Calculated properties

Formula & Space group & System & Method & Remark & Result \\
\hline
tantalum(III) nitride & P-6m2, no. 187 & I interstitial migration, in its equilibrium configuration I kicks out a host N atom and occupies its site & r2SCAN & not checked against measurements; the small cell strains the interstitial, raising its energy; the small cell strains the saddle, raising its energy; a lower path may have been missed & migration energy E_m within the (001) plane excluding ZPE 5.87 eV; ZPE-corrected diffusion barrier in the (001) plane 5.86 eV \\
Ru2Al3 & I4/mmm & Br migration by the interstitial mechanism & r²SCAN+rVV10 on rescaled r²SCAN geometries & not checked against measurements; the small cell strains the interstitial, raising its energy; the small cell strains the saddle, raising its energy; reaching this path from the most stable site may cost more & migration energy E_m within the (001) plane excluding ZPE 2.19 eV; activation energy for migration in the (001) plane including r2SCAN zero-point energy 2.17 eV \\